| formula | case | functional | remark | result |
|---|---|---|---|---|
| amorphous indium gallium zinc oxide with an atomic ratio of In:Ga:Zn = 2:2:1 | O atom (bonded to 1 In, 2 Ga and 1 Zn; 3.81 Å from the defect) at interstitial H (charge +1; as a hydroxyl; nearest metals Ga at 2.5 Å, Ga at 2.5 Å, In at 2.6 Å, Ga at 2.7 Å and In at 3.1 Å) | r²SCAN | not checked against measurements; a learned potential made the glass; without the cell's charged background, about 0.2 eV higher per unit of positive charge; with the core hole its sign may differ | initial-state O 1s binding-energy shift (relative to its element's mean in the defect-free film) 0.22 eV; initial-state O 1s binding-energy shift (relative to the same atom without the defect) 0.00 eV |
| gaseous AlMe2(CH2Ph) | - | PBE0-D3(BJ) | - | shortest Al-C distance (centre to ligand) 1.955 Å; longest Al-C distance (centre to ligand) 1.977 Å; intrinsic atomic orbital charge on the central Al 1.16 e; Bader charge on the central Al 2.29 e |
| polar orthorhombic (Pca21) HfO2 with Mg on 3.12% of the cation sites and compensating vacancies on 1.56% of the O sites | (001) film at 0% biaxial strain, one quasi-random Hf31MgO63 cell, uniform polarization reversal with the polar and spacer layers swapping roles | r2SCAN+rVV10 | not checked against measurements | switching barrier 57.7 meV per formula unit; energy of the reversed state relative to the start, with the dopants left in place 17.4 meV per formula unit; spontaneous polarization (half the charge switched along c) 51.1 μC/cm² |
| reaction MoCp(CO)2(NO)* → Mo(CO)2(NO)* + (Cp)* on Mo(110) precovered with 1.1 (Cp) per nm² | periodic surface cell of 1.75 square nanometres | rev-vdW-DF2 | this method missed its lab check on clean surfaces' barriers; DFT didn't follow the whole path | energy of the transition state relative to the gas-phase reactant -3.55 eV |
| low quartz (SiO₂) | interstitial iron (Feᵢ), spin-polarized, total moment 3 μB at charge state +1 and 4 μB at charge state 0, not the lowest-energy structure but a metastable one at charge state +1 | HISS | this method missed its lab check | transition level above valence band (+1/0) 7.16 eV; transition level below conduction band (+1/0) 1.82 eV |
| amorphous indium gallium zinc oxide with an atomic ratio of In:Ga:Zn = 2:1:3 | Zn atom (bonded to 4 O at 1.92 to 2.07 Å) (the 3rd highest in coupling of 3 such), undefected host, quenched structure no. 2 | r²SCAN | such values missed their lab check; a learned potential made the glass | quadrupole coupling C_Q of ⁶⁷Zn 15.9 MHz; field-gradient asymmetry η 0.67 |
| Cl-terminated Ge(100)-(2×1) (one Cl per dimer atom) | etch step (*Ge)2(*GeCl)GeCl + NH3(g) → (*Ge)2(*GeCl)Ge(NH2) + HCl(g) (NH3 replacing Cl), lateral cell size: 1.28 nm² | HSE06-D3(BJ)//r2SCAN+rVV10 | r2SCAN+rVV10 missed its lab check on barriers; the saddle may be that of another motion | activation barrier (from the adsorbed state) 0.84 eV; transition-state energy (relative to the separated reactants) 0.45 eV; reverse barrier (from an intermediate) 0.08 eV; overall barrier (largest rise from any state to a later one, desorption included) 1.02 eV |
| short-circuited SrRuO₃/PbTiO₃/SrRuO₃ (001) capacitor with a tetragonal P4mm film and SrO-terminated electrodes | 17 cation planes thick, ending in TiO2, cubic perovskite SrRuO3 strained to fit the film, abrupt single-domain model, with Hf in place of all the outermost cations at its top interface | PBEsol on r2SCAN+rVV10 geometries | not checked against measurements | energy difference between the polarities (polarized up minus down) 0.38 J/m² |